DFT results

Formula & Symmetry & Case & Functional & Remark & Result \\
\hline
SrSnTeO$_{6}$ & P312, no. 149 & niobium replacing tin, substituted fraction x = 1/6 & r2SCAN+rVV10 & - & net spin magnetization integrated over the cell 0.980 μ_B; largest atomic spin magnetic moment 0.392 μ_B \\
YUO$_{4}$ & I4$_{1}$/amd, no. 141 & tungsten replacing uranium, substituted fraction x = 1/4 & HSE06 hybrid DFT & - & net spin magnetization integrated over the cell 4 μ_B; largest atomic spin magnetic moment 0.899 μ_B \\
tetragonal lead titanate & P4mm, no. 99 & iron replacing lead, substituted fraction x = 1/8 & r2SCAN+rVV10 & doubtful: the cell isn't fully relaxed & net spin magnetization integrated over the cell 4 μ_B; largest atomic spin magnetic moment 3.497 μ_B \\
scandium iodide & - & titanium replacing scandium in a sheet, substituted fraction x = 1/8 & r2SCAN meta-GGA & - & net spin magnetization integrated over the cell 1 μ_B; largest atomic spin magnetic moment 0.978 μ_B \\
wurtzite indium phosphide & P6$_{3}$mc, no. 186 & molybdenum replacing indium, substituted fraction x = 1/18 & DFT (PBEsol) & - & net spin magnetization integrated over the cell 1 μ_B; largest atomic spin magnetic moment 0.541 μ_B \\
Zn$_{2}$SeMoO$_{7}$ & P2$_{1}$, no. 4 & arsenic replacing oxygen (site 6 of 7), substituted fraction x = 1/28 & r2SCAN meta-GGA & - & net spin magnetization integrated over the cell 1 μ_B; largest atomic spin magnetic moment 0.389 μ_B \\
Y$_{2}$C$_{3}$N$_{6}$ & C2/m, no. 12 & selenium replacing nitrogen (site 3 of 3), substituted fraction x = 1/18 & SOGGA & - & net spin magnetization integrated over the cell 1 μ_B; largest atomic spin magnetic moment 0.171 μ_B \\
stannite Cu$_{2}$HgGeS$_{4}$ & I-42m, no. 121 & palladium replacing copper, substituted fraction x = 1/8 & r2SCAN meta-GGA & doubtful & net spin magnetization integrated over the cell 0.407 μ_B; largest atomic spin magnetic moment 0.177 μ_B \\
ScGaAl$_{6}$N$_{8}$ & Pm, no. 6 & neutral vacancy on the nitrogen sublattice (site 4 of 8), 32-atom supercell & r2SCAN+rVV10 & doubtful & net spin magnetization integrated over the cell 0.125 μ_B; largest atomic spin magnetic moment 0.014 μ_B \\
Hf$_{2}$S$_{3}$Se & P3m1, no. 156 & arsenic replacing sulfur (site 1 of 6), 4.17% As substitution & rVV10 & doubtful & net spin magnetization integrated over the cell 0.333 μ_B; largest atomic spin magnetic moment 0.090 μ_B \\
tricalcium aluminate & I4/mmm, no. 139 & phosphorus replacing oxygen (next to 1 Al), substituted fraction x = 1/30 & PBEsol+D3 & - & net spin magnetization integrated over the cell 1 μ_B; largest atomic spin magnetic moment 0.550 μ_B \\
CuZn2AlTe4 & I-42m & Sn substituting for Al, 1 in 5 & r2SCAN meta-GGA & - & net spin magnetization integrated over the cell 1 μ_B; largest atomic spin magnetic moment 0.128 μ_B \\
MgCu$_{2}$V$_{2}$O$_{8}$ & C2/m, no. 12 & fluorine replacing oxygen (next to 2 Cu and 1 V), substituted fraction x = 1/16 & HSE06 hybrid DFT & not the ground state & net spin magnetization integrated over the cell 3 μ_B; largest atomic spin magnetic moment 0.741 μ_B \\
Rb$_{2}$NiBr$_{4}$Cl$_{2}$ & I4/mmm, no. 139 & neutral native nickel interstitial, 36-atom supercell & SOGGA & doubtful: the moment doesn't fit the electron count, so bands are partly filled on this k-mesh & net spin magnetization integrated over the cell 0.711 μ_B; largest atomic spin magnetic moment 0.626 μ_B \\
CoPt3 & Pm-3m & Pd substituting for Co, 1 in 8 & BEEF-vdW & doubtful & net spin magnetization integrated over the cell 21.7 μ_B \\
boron monoselenide & - & neutral vacancy on the boron sublattice in a sheet, 36-atom supercell & WC & doubtful & net spin magnetization integrated over the cell 0.333 μ_B; largest atomic spin magnetic moment 0.086 μ_B \\